Simulation summary

compound  symmetry  theory  remark  CBM effective mass [m_e]
Sr3CaO4  Cmmm  TASK  doubtful  0.55
Na3TaSe2S2  Fmm2  HSE  -  0.99
InGa5BN7  R3m  r²SCAN  -  0.18
Cd2Mg2SSe3  Amm2  r2SCAN-L  -  0.18
Ba3Zr2PbO9  P-3m1  vdW-DF-cx  -  0.66
Cs5F4Cl  C2/m  rMS-RPBEl  -  0.44
GaAlB2P4  Amm2  DFT-LDA  doubtful  0.48
Rb3AsSe4  I-43m  DFT-LDA  -  0.56
Ca2Zn2SeS3  C2  GGA-PBEsol  -  0.24
Rb2Na2HfS4  C222  HLE17  -  1.92
ZnLuNO  Pmma  r2SCAN-L  -  0.25
Ca4BiTe2Br  I4/mmm  GAM  doubtful  0.39
NaAuBaSe2  P2/c  AM05  -  0.54
Li2GaAlSe4  I-42m  rMS-RPBEl  -  0.24
Sc2In3N5  Imm2  r²SCAN  -  0.27
Ba4MgSe5  R-3m  GGA-PBEsol  -  0.41
Cd2Hg2ZnS5  Cm  DFT-LDA  -  0.07
KMgBN2  I-4m2  r²SCAN  -  0.46
Al6P2AsSb3  P3m1  HISS  -  0.25
GaAl2P2Sb  I-4m2  rSCAN  -  0.34
YTaN2O  Pmc2_1  r²SCAN  -  0.66
Pb2CdS3  P-3m1  GLLB-SC  -  0.29
Rb2MgSiTe4  I-42m  mBJ  -  0.53
Cs2Be2Br3Cl3  P1  r²SCAN  -  0.39
Al4AsSb3  Amm2  TASK  -  0.21
CaSnSb2O8  Cmmm  r²SCAN  -  0.27
Al3As2Sb  Imm2  DFT-LDA  -  0.33
SrCaW2O8  I-4  r²SCAN  doubtful  3.31
Ca6ZrS8  Fm-3m  GGA-PBEsol  -  0.58
CsRbPdH4  P-4n2  GGA-PBEsol  -  1.11
LiTlZrF6  P312  r2SCAN+rVV10  -  1.22
MnGeF6  P-1  r²SCAN  -  0.60